First-principles data

When a C atom (in CH3Cl2Si; bonded to 3 H and Si) of reacted SiMeCl3 (split into CH3Cl2Si (on O) and Cl (on Hf)) on amorphous HfO2 with 6.7 OH per nm² (coverage 0.84 per nm²) is calculated with PBEsol ΔSCF on r²SCAN+rVV10 geometries (remark: not checked against measurements; one small patch, and a learned potential made the glass; other products may be lower), the core-level C 1s binding-energy shift (relative to C bonded to 3 H and Si in gaseous SiMeCl3) is -1.92 eV.